Computed values

Task: estimate the r2SCAN result for trigonal RbNaPbF6 (P312, trigonal).
Answer: mean Bader charge (Rb) 0.94 e, mean Bader charge (Na) 0.91 e, mean Bader charge (Pb) 2.49 e and mean Bader charge (F) -0.72 e

Task: estimate the r2SCAN result for O3-potassium chromium disulfide.
Answer: mean Bader charge (K) 0.79 e, mean Bader charge (Cr) 1.43 e and mean Bader charge (S) -1.11 e

Q: What does r2SCAN give for rhombohedral Cu6Au12Ge (R-3, rhombohedral)?
A: The mean Bader charge (Cu) is 0.37 e, the mean Bader charge (Au) is -0.23 e and the mean Bader charge (Ge) is 0.52 e.

Task: estimate the r2SCAN result for tetragonal RaMn2P2 (I4/mmm, tetragonal).
Answer: mean Bader charge (Ra) 1.41 e, mean Bader charge (Mn) 0.84 e and mean Bader charge (P) -1.54 e

Q: What does r2SCAN give for monoclinic NbCo2B2 (P21/m, monoclinic)?
A: The mean Bader charge (Nb) is 1.53 e, the mean Bader charge (Co) is -0.27 e and the mean Bader charge (B) is -0.49 e.

Task: estimate the r2SCAN+U result for orthorhombic TiVO4 (Pmn21, orthorhombic).
Answer: mean Bader charge (Ti) 2.40 e, mean Bader charge (V) 2.23 e and mean Bader charge (O) -1.16 e

Task: estimate the r2SCAN result for YAg3Al2 (Cmmm).
Answer: mean Bader charge (Y) 1.73 e, mean Bader charge (Ag) -1.07 e and mean Bader charge (Al) 0.73 e

Q: What does r2SCAN give for cubic Cu2ZrIn (Fm-3m, cubic)?
A: The mean Bader charge (Cu) is -0.68 e, the mean Bader charge (Zr) is 1.45 e and the mean Bader charge (In) is -0.08 e.